First-principles data

PBEsol+SOC predicts that L12 Fe3Pt (Pm-3m) (spins parallel) has a density of states N(E) averaged over approximately E$_{F}$ ± 0.2 eV of 1.156 states/eV per atom, a largest single-site spin moment (m$_{max}$) of 2.558 μ_B and a maximum magnitude of the site-projected orbital moment of 0.081 μ_B. Experimentally, Fe3Pt (ordered fcc, Pm-3m) has an ordered moment of 2.7 μB (for Fe).
GGA-PBEsol predicts that Ir2HgGa (Fm-3m) has a n at 193 nm of 2.233 and an extinction coefficient k at 193 nm of 2.484.
r²SCAN gives Bi$_{2}$GeO$_{5}$ (Cmc2$_{1}$) (ε$_{biax}$ = +1% in the (100) plane) an average electron effective mass of 0.51 m0.
GLLB-SC predicts that BaPb2Te3 (P-3m1) has an average electron effective mass of 0.22 m0.
r²SCAN gives TiCo$_{2}$Si$_{6}$ (titanium cobalt silicide) (P$\bar{3}$m1) a volume of 13.9 Å3/atom.
LDA predicts that CaCoGe (calcium cobalt germanide) (P4/nmm) (external pressure of 6 GPa) has a density of states N(E) averaged over approximately E$_{F}$ ± 0.2 eV of 0.730 states/eV per atom.
LDA predicts that Pt$_{2}$GeSi (Pmma) (remark: doubtful: it includes the strain energy of another functional's geometry) has a ΔH$_{f}$ of -0.52 eV/atom.
SOGGA gives intermetallic Fe$_{4}$CoBi$_{4}$ (I4/m) (remark: doubtful: it includes the strain energy of another functional's geometry) a ΔH$_{f}$ of 0.22 eV/atom.
PET-OMat-S (machine-learned potential) predicts that GaIn4AsBi4 (R3m) (remark: without LO-TO splitting) has a highest Γ-point phonon frequency of 188 cm⁻¹.
vdW-DF2 gives intermetallic NiCu$_{3}$InBi (P3m1) a calculated energy band gap of 0.00 eV.
TM gives AgAuB₂S₄ (#82) a calculated energy band gap of 1.80 eV.
GGA-PBEsol predicts that In2SnS (I-42d) (+3% biaxial strain in the (001) plane) has an E(ε) − E(0) of 7.384 meV per atom and an average in-plane stress (tensile positive) of 1.274 GPa.